V6BiSb3 in R3m, No. 160 by LDA (remark: doubtful: the cell and its end members may not have kept one structure) -> V3Sb2–V3Bi2 mixing energy (R-3m endmembers as reference) 15.51 meV atom⁻¹
V3BiSb in R-3m by LDA (remark: doubtful: the cell and its end members may not have kept one structure) -> V3Sb2–V3Bi2 mixing energy (R-3m endmembers as reference) 24.69 meV atom⁻¹